{"formula": "VN", "sg": "P-6m2", "case": "Be migration by the interstitial mechanism", "xc": "r²SCAN", "net Bader charge of the Be atom in the transition state [e]": 1.47, "μ(Be) at the transition state [μB]": 0, "relaxation volume ΔV_rel at the transition state [Å^3]": 10.3, "nearest beryllium-nitrogen distance at the transition state [Å]": 1.51, "nearest beryllium-vanadium distance at the transition state [Å]": 1.83}
{"formula": "4H-SiC", "sg": "P6_3mc", "case": "Be(Si)-F(i) complex, 4H polytype, charge -1, on the Si site with 4 C at 1.89 to 1.90 Å, atom: Be with 1 F at 1.54 Å and 3 C at 1.80 to 1.87 Å, part of the defect", "xc": "r²SCAN", "ground-state Bader charge of Be [e]": 1.65}
{"formula": "tetragonal TiTaN2", "sg": "I4_1/amd", "case": "diffusion of interstitial beryllium, an ordered alloy", "xc": "r²SCAN", "net Bader charge of the Be atom in the transition state [e]": 1.62, "μ(Be) at the transition state [μB]": 0, "relaxation volume ΔV_rel at the transition state [Å^3]": 11.9, "nearest beryllium-nitrogen distance at the transition state [Å]": 1.56, "nearest beryllium-titanium distance at the transition state [Å]": 2.00}
{"formula": "β-Ga2O3", "case": "Be(Ga)-Vac(O) complex, charge +1, on the O site with 3 Ga at 1.84 to 1.94 Å and the Ga site with 4 O at 1.84 to 1.87 Å, atom: Be with 3 O at 1.56 to 1.58 Å, part of the defect", "xc": "r²SCAN", "ground-state Bader charge of Be [e]": 1.72}